Calculated properties

Ti4MoWCr6 (I4/mmm) by DFT-r2SCAN (remark: doubtful: a missing or small moment may come from starting with too little spin, or none) → heat of formation 0.19 eV per atom
Sr$_3$BaSb$_4$H$_4$ (P1) by DFT-HSE06 → calculated E$_g$ 0.40 eV
NbAlC$_2$ (R-3m), (11-20) surface plane, film 7.8 angstroms in thickness by DFT-PBEsol → work function 4.68 eV
Ca6SeS5 (C2/m) by PET-OMat-S (machine-learned potential) → atomic volume 23.9 Å3/atom